DFT results

With r2SCAN, we obtain for a Se atom occupying an O lattice site (Se_O) in sapphire (aluminum oxide) (q = 0) (remark: such values missed their lab check, which had only other elements) an average initial-state Al 2p core-level shift (CLS, binding-energy scale) from pristine bulk for 2 atoms in the shell 2.2 Å from the defect center, lower in value of the shell's 2 environments of -0.26 eV and an initial-state Al 2p core-level binding energy shift relative to the pristine crystal, averaged over 2 atoms at 2.2 Å from the defect center (higher value of 2 inequivalent site types at that distance) of -0.10 eV.
Calculations on Si on Al's site next to interstitial N in wurtzite AlN [P63mc] (charge 0) with r2SCAN (remark: such values missed their lab check, which had only other elements) yield an Al 2p core-electron binding energy shift ΔCEBE referenced to defect-free bulk (initial-state model, mean of 2 atoms at a distance of 3.7 Å from the defect centre) of 0.17 eV.